First-principles data

scalar-relativistic PBE0 run on pair of neutral Zn and La atoms in vacuum, vs. Ecm, classical scattering on the repulsive part of V(r), lowest state found (remark: not checked against measurements) finished: momentum transfer cross-section σmt at a collision energy of 100 eV = 4.61 Å², momentum transfer cross-section σmt at a collision energy of 300 eV = 2.87 Å², momentum transfer cross-section σmt at a collision energy of 1000 eV = 1.62 Å², momentum transfer cross-section σmt at a collision energy of 3000 eV = 0.862 Å²